Simulation summary

1. ruthenium (P6_3/mmc, No. 194): PBEsol (remark: doubtful) average DOS within approximately ±0.2 eV of the Fermi level 1.030 states/eV per atom
2. Ru2GeSi (P21/m): PBE average DOS within approximately ±0.2 eV of the Fermi level 0.693 states/eV per atom
3. TiNbCo4 (F-43m, No. 216), +3.6% isotropic strain within the (111) plane: PBEsol average DOS within approximately ±0.2 eV of the Fermi level 1.502 states/eV per atom, spin polarisation in the vicinity of the Fermi level -19.87 %, max. atomic spin moment ms 0.785 μ_B, mean biaxial stress (tension positive) 13.60 GPa
4. TiCu (P3m1, No. 156): r²SCAN average DOS within approximately ±0.2 eV of the Fermi level 0.979 states/eV per atom
5. Mo4Te3 (R-3m, No. 166): WC average DOS within approximately ±0.2 eV of the Fermi level 0.751 states/eV per atom
6. silicon carbide (P-6m2, No. 187): rev-vdW-DF2 average DOS within approximately ±0.2 eV of the Fermi level 0.288 states/eV per atom, mean magnitude of the group velocity on the Fermi surface 10.65 10⁵ m/s, relative energy E_rel (reference: P63mc structure) 1320 meV/atom
7. Sr2HfRuO6 (I4/m, No. 87): PBE average DOS within approximately ±0.2 eV of the Fermi level 0.267 states/eV per atom, spin polarisation in the vicinity of the Fermi level -98.51 %, max. atomic spin moment ms 1.069 μ_B
8. Pd2HgNiO4 (C2/m, No. 12): LDA average DOS within approximately ±0.2 eV of the Fermi level 0.446 states/eV per atom